When an O atom (of a hydroxyl; neighbours Zn at 1.96 Å (which has 4 O), In at 2.17 Å (6 O); H at 0.983 Å; 0.98 Å from the defect) at interstitial H (charge +1; as a hydroxyl; nearest metals Zn at 2.3 Å, Ga at 2.4 Å, In at 2.5 Å, In at 2.8 Å and Zn at 3.0 Å) in melt-quenched amorphous InGaZnO4 (quench rate 3 K/ps) is calculated with LAK on r2SCAN geometries (remark: such values missed their lab check; a learned potential made the glass; includes a lasting rearrangement of the glass), the ¹⁷O QCC (C_Q) is -5.38 MHz and the electric field gradient asymmetry parameter is 0.42.